DFT results

With GGA-PBEsol, we obtain for a 2D sheet of PtS2 (at the lattice parameters of PtSe2) a mean distance to the nearest neighbour of 2.415 Å, a height between the outermost atoms of 2.254 Å and a mean distance from the S site to its 3 nearest neighbours of 2.415 Å.

Calculations on tetragonal HfO2 (-3% equibiaxial strain in (110), other strain components zero) with GGA-PBE yield a mean distance to the nearest neighbour of 2.059 Å, a shortest distance from Hf to its first shell of neighbours of 2.059 Å and a longest distance from Hf to its first shell of neighbours of 2.059 Å.

With GGA-PBEsol, we obtain for a 2D sheet of Hf3S8Ti a mean distance to the nearest neighbour of 2.479 Å, a height between the outermost atoms of 2.955 Å, a lattice constant a of 3.548 Å, a lattice constant b of 12.26 Å and a mean distance from the S site to its 3 nearest neighbours of 2.500 Å.

With GGA-PBEsol, we obtain for AuLi2Ti (No. 123) (at the lattice parameters of TiAuCu2) a mean distance to the nearest neighbour of 2.555 Å and a mean distance from the Li site to its 14 nearest neighbours of 2.822 Å.

Calculations on perovskite RbMnF3 (Pm-3m) (+2.4% biaxial strain in the (001) plane, other dimensions held) with r²SCAN yield a mean distance to the nearest neighbour of 2.315 Å, a shortest distance from Rb to its first shell of neighbours of 3.024 Å and a longest distance from Rb to its first shell of neighbours of 3.060 Å.

With GGA-PBE, we obtain for C2CrTa (No. 156) (at the lattice parameters of TaCrN2) a mean distance to the nearest neighbour of 1.945 Å and a mean distance from the C site to its 4 nearest neighbours of 1.979 Å.

Calculations on WMn (Cmmm) (+1.12% shear strain between [100] and [001]) with GGA-PBE yield a mean distance to the nearest neighbour of 2.569 Å, a shortest distance from Mn to its first shell of neighbours of 2.569 Å and a longest distance from Mn to its first shell of neighbours of 3.137 Å.

Calculations on Pt2IrAg (C2/m) (on the lattice of Ru2IrAg) with GGA-PBEsol yield a mean distance to the nearest neighbour of 2.688 Å and a mean distance from the Pt site to its 12 nearest neighbours of 2.724 Å.

With r²SCAN, we obtain for AuBi2Cu5Sn4 (No. 8) (-2.25% equibiaxial strain in (001), other strain components zero) a mean distance to the nearest neighbour of 2.620 Å, a shortest distance from Au to its first shell of neighbours of 2.564 Å and a longest distance from Au to its first shell of neighbours of 2.984 Å.

Calculations on MgO2Zn (No. 115) (+2.4% equibiaxial strain in (001), other strain components zero) with GGA-PBE yield a mean distance to the nearest neighbour of 2.024 Å, a shortest distance from Zn to its first shell of neighbours of 2.038 Å and a longest distance from Zn to its first shell of neighbours of 2.038 Å.

With r²SCAN+rVV10, we obtain for Cl4NRe (No. 79) (uniaxial ε_[001] = +2.4%, ε⊥ = 0) a mean distance to the nearest neighbour of 2.086 Å, a shortest distance from Re to its first shell of neighbours of 1.672 Å and a longest distance from Re to its first shell of neighbours of 1.672 Å.

Calculations on CoGe4Ni2Pd (No. 6) (-3.6% equibiaxial strain in (001), other strain components zero) with GGA-PBEsol yield a mean distance to the nearest neighbour of 2.304 Å, a shortest distance from Ge to its first shell of neighbours of 2.232 Å and a longest distance from Ge to its first shell of neighbours of 2.652 Å.